Simulation summary

- FeYGeSi(150) surface (No. 63): r²SCAN work function Φ 4.0 eV